DFT results

| Crystal | Symmetry | System | Functional | Remark | Result |
|---|---|---|---|---|---|
| Zr2TiNi | P4/mmm | - | LDA | - | elastic stiffness coefficient c13 117.5 GPa; elastic stiffness coefficient c33 149.2 GPa; elastic stiffness coefficient c44 60.90 GPa; ν (Hill average) 0.353; speed of sound (longitudinal, polycrystalline) 5.216 km s⁻¹; transverse wave speed cT in a polycrystalline solid 2.487 km s⁻¹ |
| CaPbSSe | R3m | - | r2SCAN | - | harmonic mean of the directional hole effective masses 0.329 m₀ |
| Rb4HClBr2 | P2/m | - | HSE06 | - | E_f -1.5 eV per atom |
| FrLaS2 | P63/mmc | - | r2SCAN | - | E_f -2.2 eV per atom |
| MnSnTaS6 | P3m1 | - | r²SCAN+rVV10 | - | DOS within ~0.2 eV of EF 0.280 states/eV per atom; spin polarisation of the electronic states near the Fermi level 24.22 %; highest spin moment of any atom 3.261 μB |
| BeAl2Se4 | I-4 | - | r2SCAN | - | density 4.010 g/cm³; mean distance to the closest neighbouring atom 2.307 Å; cell parameter a 5.381 Å; unit-cell parameter c 10.84 Å; average distance d_avg from Se to the 3 nearest atoms 2.357 Å |
| Ba5SrS2Se4 | C2/m | - | Hartree-Fock | doubtful: it includes the strain energy of another functional's geometry | mixing energy relative to Ba3SSe2 and Sr3SSe2 in the P-3m1 structure 8.506 meV atom⁻¹ |
| MoN2 | P63/mmc | +2.4% uniaxial strain along [11-20] | PBEsol | - | E(ε) − E(0) 7.098 meV atom⁻¹; longitudinal stress in uniaxial tension (+) or compression (−) 10.15 GPa |
| Al2AsSb | P3m1 | - | PBEsol | - | harmonic mean of the directional hole effective masses 0.222 m₀; GH 32.32 GPa; Young's modulus (Voigt–Reuss–Hill average) 82.36 GPa; elastic stiffness coefficient c11 107.7 GPa; elastic stiffness coefficient c12 41.14 GPa |
| Mg3HgSe4 | P-43m | +2.4% biaxial strain in the (111) plane | r2SCAN | - | lowest optical-branch frequency at the BZ center (negative for an imaginary mode) 42.75 cm⁻¹; directionally averaged lattice thermal conductivity κL at 300 K 3.400 W/m-K; 300 K lattice thermal conductivity (LTC) transverse to the c axis 3.414 W/m-K; lattice thermal conductivity κL along c at 300 K 3.373 W/m-K; mean κ_lat of the monoisotopic crystal at T = 300 K 3.487 W/m-K |
| AgSeO3 | P21/m | - | HSEsol | without LO-TO splitting | maximum zone-center phonon frequency (no LO-TO splitting) 861 cm⁻¹ |
| Cu2ZrSTe2 | C2/m | - | r2SCAN | - | average volume per atom 24 Å³/atom |